Formula & Space group & Case & measured & Theory & Result \\
\hline
Y2Pt2Pd4B & No. 139 & Ti dopant on an Y site (Ti_{Y}), dopant: Ti, 25% & - & DFT (PBEsol) & density of electronic states g(E) within roughly 0.4 eV on either side of the Fermi level 0.604 states/eV per atom; spin polarisation near the Fermi level 20.32 %; total spin magnetic moment of the cell 0.964 Bohr magnetons; max. atomic spin moment ms 0.630 Bohr magnetons \\
YMn2B2 & No. 139 & Ga dopant on a B site (Ga_{B}), 1 of 10 replaced & - & DFT-LDA & density of electronic states g(E) within roughly 0.4 eV on either side of the Fermi level 0.691 states/eV per atom; spin polarisation near the Fermi level -0.49 %; total spin magnetic moment of the cell 17.51 Bohr magnetons; max. atomic spin moment ms 2.082 Bohr magnetons \\
Cu2PS4 & No. 121 & - & - & DFT (PBEsol) & density of electronic states g(E) within roughly 0.4 eV on either side of the Fermi level 0.661 states/eV per atom \\
GdCuO3 & No. 167 & - & - & DFT (PBEsol) & density of electronic states g(E) within roughly 0.4 eV on either side of the Fermi level 0.275 states/eV per atom; spin polarisation near the Fermi level -1.86 %; max. atomic spin moment ms 6.862 Bohr magnetons \\
Ti2Co3Al & No. 123 & neutral Co monovacancy (V_{Co}) (next to 4 Al and 4 Ti), supercell size: 24 atoms & - & MVS & density of electronic states g(E) within roughly 0.4 eV on either side of the Fermi level 0.571 states/eV per atom; spin polarisation near the Fermi level 36.49 %; total spin magnetic moment of the cell 7.03 Bohr magnetons; max. atomic spin moment ms 1.367 Bohr magnetons \\
Ba3Fe2PbO9 & No. 164 & - & - & LAK & density of electronic states g(E) within roughly 0.4 eV on either side of the Fermi level 0.152 states/eV per atom; spin polarisation near the Fermi level 45.52 %; max. atomic spin moment ms 3.566 Bohr magnetons \\
ZrTiSe4 & P2/m & Rh substituting for Zr, 1 in 4 & - & rVV10 & density of electronic states g(E) within roughly 0.4 eV on either side of the Fermi level 0.289 states/eV per atom \\
SrIrIn2Ga2 & No. 51 & neutral Ir monovacancy (V_{Ir}), supercell size: 24 atoms & - & DFT (PBEsol) & density of electronic states g(E) within roughly 0.4 eV on either side of the Fermi level 0.313 states/eV per atom \\
Pd2AuBi4 & No. 166 & neutral Pd-on-Au antisite defect (Pd_{Au}), supercell size: 28 atoms & - & HSE06 hybrid DFT & density of electronic states g(E) within roughly 0.4 eV on either side of the Fermi level 0.370 states/eV per atom \\
TiAl3 & No. 139 & Zn dopant on a Ti site (Zn_{Ti}) (site 2 of 2), dopant: Zn, 25% & - & DFT (PBEsol) & density of electronic states g(E) within roughly 0.4 eV on either side of the Fermi level 0.470 states/eV per atom \\
AuInSn & No. 186 & neutral Au monovacancy (V_{Au}), supercell size: 24 atoms & - & r2SCAN+SOC & density of electronic states g(E) within roughly 0.4 eV on either side of the Fermi level 0.400 states/eV per atom \\
CaNi3Al2 & No. 191 & neutral Ni monovacancy (V_{Ni}), supercell size: 36 atoms & - & r2SCAN meta-GGA & density of electronic states g(E) within roughly 0.4 eV on either side of the Fermi level 0.436 states/eV per atom \\
TiPd2 & No. 139 & Li dopant on a Pd site (Li_{Pd}), 1 of 18 replaced & - & r2SCAN-L & density of electronic states g(E) within roughly 0.4 eV on either side of the Fermi level 0.619 states/eV per atom \\
Pt2CuAl3 & No. 115 & Cd dopant on an Al site (Cd_{Al}) (next to 4 Pt), 1 of 12 replaced & - & r2SCAN+rVV10 & density of electronic states g(E) within roughly 0.4 eV on either side of the Fermi level 0.368 states/eV per atom \\
Ni2ZrGe2 & I4/mmm & Si substituting for Ge, 1 in 10 & - & r2SCAN+rVV10+SOC & density of electronic states g(E) within roughly 0.4 eV on either side of the Fermi level 0.621 states/eV per atom \\
Mg2LaPt2 & P4/mmm & - & - & HSE12s & density of electronic states g(E) within roughly 0.4 eV on either side of the Fermi level 0.434 states/eV per atom \\
CoPdNi2 & No. 123 & - & - & r2SCAN meta-GGA & density of electronic states g(E) within roughly 0.4 eV on either side of the Fermi level 1.019 states/eV per atom; spin polarisation near the Fermi level -68.85 %; max. atomic spin moment ms 2.069 Bohr magnetons \\
ordered W1.5Mo0.5C & No. 10 & neutral W monovacancy (V_{W}) (site 1 of 3), supercell size: 36 atoms & - & HSE06 hybrid DFT & density of electronic states g(E) within roughly 0.4 eV on either side of the Fermi level 0.393 states/eV per atom \\
Fe4Ni3Pt3Cu2 & I4/mmm & - & - & r2SCAN meta-GGA & density of electronic states g(E) within roughly 0.4 eV on either side of the Fermi level 0.620 states/eV per atom; spin polarisation near the Fermi level -49.77 %; max. atomic spin moment ms 3.034 Bohr magnetons \\
MgYAu4Al2 & No. 166 & neutral Au monovacancy (V_{Au}) (14-fold site), supercell size: 32 atoms & - & r2SCAN meta-GGA & density of electronic states g(E) within roughly 0.4 eV on either side of the Fermi level 0.365 states/eV per atom \\
CaRh6As4 & No. 187 & Zn dopant on an As site (Zn_{As}) (9-fold site), 1 of 12 replaced & - & HSE06 hybrid DFT & density of electronic states g(E) within roughly 0.4 eV on either side of the Fermi level 0.351 states/eV per atom \\
HfNb2Mo & No. 123 & Cr dopant on a Nb site (Cr_{Nb}), 1 of 16 replaced & - & r2SCAN meta-GGA & density of electronic states g(E) within roughly 0.4 eV on either side of the Fermi level 1.110 states/eV per atom \\
Ti5Al11 & No. 99 & neutral Ti monovacancy (V_{Ti}) (site 4 of 5), supercell size: 32 atoms & - & optB88-vdW & density of electronic states g(E) within roughly 0.4 eV on either side of the Fermi level 0.458 states/eV per atom \\
UAs & No. 225 & - & ordered moment = 2.2 μB (NaCl type, for U, type IA phase, below 63 K) & DFT (PBEsol) & density of electronic states g(E) within roughly 0.4 eV on either side of the Fermi level 2.839 states/eV per atom; spin polarisation near the Fermi level 70.51 %; max. atomic spin moment ms 1.791 Bohr magnetons \\